According to HSE06 hybrid DFT, orthorhombic MoMnS₄ (Cmm2) has a theoretical least direct gap of 0.72 eV.
At the r2SCAN meta-GGA level, Zr4Pt2O (Fd-3m) shows an electrons per atom (filled shells, Zr 4d) of 2.9, a band centre from the Fermi level (filled shells, Zr 4d) of -2.77 eV, an electrons per atom (filled shells, Pt 5d) of 8.8, a band centre from the Fermi level (filled shells, Pt 5d) of -4.31 eV, an electrons per atom (filled shells, O 2p) of 4.9 and a band centre from the Fermi level (filled shells, O 2p) of -7.11 eV.
According to r²SCAN shifted to the HSE06 gap, CaAlTaO5 (P21/c) has a refractive index at 589 nm (along b) of 1.90, a refractive index at 589 nm (at 23° from a) of 1.91 and a refractive index at 589 nm (at 52° from c) of 1.91.
At the r2SCAN meta-GGA level, orthorhombic AlY₂Si (Pmc2₁) shows a states at the Fermi level of 0.39 per eV per atom.
According to r²SCAN+U, monoclinic WSi₂O₆ (C2/c) (remark: elastically unstable) has an elastic constant (C11) of 191 GPa, an elastic constant (C12) of 87.4 GPa, an elastic constant (C13) of 46.0 GPa, an elastic constant (C22) of 168 GPa, an elastic constant (C23) of 64.5 GPa and an elastic constant (C33) of 229 GPa.
At the r²SCAN shifted to the HSE06 gap level, rhombohedral PmBN₂ (R3̄c) shows a refractive index at 589 nm (across c) of 2.50 and a refractive index at 589 nm (along c) of 2.41.
According to r2SCAN meta-GGA, trigonal NpScMgO₆ (P3̄1c) has a hole mass (in the ab plane) of 8.2 m_e and a hole mass (along c) of 1.6 m_e.
At the r2SCAN meta-GGA level, tetragonal CuNi₃Y₂Ge₄ (P4̄m2) shows a plasma frequency of 5.11 eV, a rms Fermi velocity of 6.42 ×10⁵ m/s, a resistivity times mean free path of 12.4 ×10⁻¹⁶ Ω m², a lowest plasma frequency of 4.31 eV, a highest plasma frequency of 5.47 eV and a resistivity times mean free path along best axis of 10.7 ×10⁻¹⁶ Ω m².
At the r2SCAN meta-GGA level, monoclinic Ga₃PtLa₃ (C2/m) shows a states at the Fermi level per eV per atom of its element (La 5d) of 0.74, a states at the Fermi level per eV per atom of its element (La 4f) of 0.086, a states at the Fermi level per eV per atom of its element (Pt 5d) of 0.22, a states at the Fermi level per eV per atom of its element (Ga 4s) of 0.030 and a states at the Fermi level per eV per atom of its element (Ga 4p) of 0.61.
At the r²SCAN+U level, triclinic Fe₂RaF₇ (P1̄) shows a magnetic moment of 0.10 μB per atom.
At the r2SCAN meta-GGA level, Ba5Ag2Au5 (C2/m) shows a nearest neighbours (Ag–Au) of 2.81 Å, a nearest neighbours (Au–Au) of 3.01 Å, a nearest neighbours (Ba–Au) of 3.32 Å and a nearest neighbours (Ba–Ag) of 3.40 Å.
According to HSE06 hybrid DFT, LiZnP3O9 (P212121) has a theoretical least direct gap of 7.37 eV and a theoretical band gap with spin-orbit coupling of 7.36 eV.
According to r²SCAN+rVV10, triclinic C₁₅H₁₃ClN₄O₄ (P1̄) has an electron density of states mass of 5.6 m_e, an effective density of conduction states at 300 K of 3.3e+20 per cm³, a distance to the next conduction band of 0.06 eV, a hole mass of 4.8 m_e, a hole density of states mass of 8.1 m_e and an effective density of valence states at 300 K of 5.8e+20 per cm³.
According to r2SCAN meta-GGA, tetragonal GaCoLa₂C (P4/mmm) has an absorption of a small sphere in water (400 to 700 nm) of 21 μm²/μm³ and an absorption of a small sphere in water (700 to 1350 nm) of 5.5 μm²/μm³.
According to r2SCAN meta-GGA, hexagonal Ga₂FeSc₆ (P6̄2m) has a magnetisation of 0.053 T and a spin polarisation at Fermi level of 40 %.
According to r2SCAN meta-GGA, lomonosovite (Na₅Ti₂Si₂O₁₃P) has a theoretical band gap of 3.06 eV.